With HSE06 on r²SCAN geometries, we obtain for a Zn atom (bonded to 4 O; 3.31 Å from the defect) at interstitial H (charge -1; as H on metal; nearest metals Zn at 1.6 Å, Zn at 2.7 Å, Zn at 2.8 Å, Zn at 3.0 Å and Zn at 3.2 Å) in amorphous gallium-zinc oxide (1:5 Ga:Zn) (remark: such values missed their lab check; a learned potential made the glass; usually not the lowest form at this charge; includes a lasting rearrangement of the glass) a QCC C_Q for Zn-67 of -22.2 MHz.
Calculations on a Zn atom (bonded to 3 O and 1 H; to 4 O without the defect; 1.74 Å from the defect) at interstitial H (charge -1; as H on metal; nearest metals Zn at 1.6 Å, Zn at 1.7 Å, In at 2.3 Å, Ga at 3.3 Å and Zn at 3.5 Å) in amorphous InGaZnO4 of low density (5.53 g/cm³) with HSE06 on r²SCAN geometries (remark: such values missed their lab check; a learned potential made the glass; usually not the lowest form at this charge) yield a QCC C_Q for Zn-67 of 38.6 MHz.